Zr4CuSi4 (C2/m)
functional: DFT (r2SCAN)
average Bader volume of Zr: 15.0 Å3
average Bader volume of Cu: 14.9 Å3
average Bader volume of Si: 19.4 Å3

CaYCu2Ga4 (Amm2)
functional: DFT (r2SCAN)
4p-projected electron count per Ga site in the occupied bands: 2.5
Ga 4p-band center vs. E_F (occupied states): -2.98 eV